InPt2Cd in Pmm2 was studied in BEEF-vdW, where its density of states N(E) averaged over approximately EF ± 0.2 eV equals 0.291 states/eV per atom and its Fermi velocity averaged over the Fermi surface equals 10.58 10⁵ m/s.
Nb4Ta2C3N3 in P3m1 was studied in hybrid DFT (HSE06), where its atomic volume equals 10.7 Å3/atom.
Within DFT (r2SCAN), MgGeP2 in I-42d (+2.25% shear strain between [100] and [001]) is found to have an E(ε) − E(0) of 1.766 meV per atom and a shear component of the stress tensor of 1.141 GPa.
WNb4 in I4/m was studied in rev-vdW-DF2, where its density of states N(E) averaged over approximately EF ± 0.2 eV equals 1.151 states/eV per atom.
scheelite-type lutetium orthovanadate (+1% equibiaxial strain in (110), other strain components zero) was studied in hybrid DFT (HSE06), where its calculated energy band gap equals 4.14 eV. In the lab, unstrained LuVO4 (I41/amd) shows a band gap of 3.8 eV (single crystal).
SO2 in P1 was studied in r2SCAN+D3(BJ), where its calculated smallest direct gap equals 3.346 eV.
Within N12, SrBaLi2Sb2 in P-3m1 (remark: without LO-TO splitting) is found to have an ω_max(Γ) of 346 cm-1.
Within SevenNet-l3i5+D3(BJ) (machine-learned potential), Ge4SF6 in R3 is found to have a VRH shear modulus G of 4.25 GPa, a VRH-averaged elastic modulus E of 11.62 GPa, a second-order elastic constant C11 of 21.34 GPa, a second-order elastic constant C12 of 13.01 GPa, a second-order elastic constant C13 of 11.90 GPa and a second-order elastic constant C33 of 17.32 GPa.